Computed values

NiSi (Pnma, #62), decohesion between adjacent (100) planes, MnP prototype, lattice parameters b < a < c, cut across a 0.73 Å interplanar gap, each side ending in Si by r²SCAN -> rigid-body separation energy E_sep at a crack opening of 0.15 Å 0.138 J m⁻², rigid-body separation energy E_sep at a crack opening of 0.3 Å 0.493 J m⁻², rigid-body separation energy E_sep at a crack opening of 0.45 Å 0.969 J m⁻², rigid-body separation energy E_sep at a crack opening of 0.6 Å 1.492 J m⁻², rigid-body separation energy E_sep at a crack opening of 0.8 Å 2.178 J m⁻², rigid-body separation energy E_sep at a crack opening of 1.05 Å 2.936 J m⁻²